Simulation summary

formula; space group; functional; calculated band gap [eV]
TiSb3C8N8H20F24; P1; HSE; 2.9